| crystal | system | method | remark | core-level V 2p3/2 binding energy (from the vacuum level of the adsorbate-free surface, calibrated to one measured line) [eV] |
|---|---|---|---|---|
| α-cristobalite SiO2 (101) with silanol number α_OH = 4.9 nm⁻² (single silanols) | V atom (in C6H14O3V; bonded to 3 O, and to O of the surface) of the adsorbed product of the step O-H* + VO(OiPr)3 → O-VO(OiPr)2* + iPrOH, θ = 0.61 nm⁻² | HSE06 ΔSCF on r²SCAN+rVV10 geometries | its lab check passed, but had no case like this; its calibration, in a metal, may not carry over; the product may have lower forms; less sure for a transition metal in a compound | 523.23 |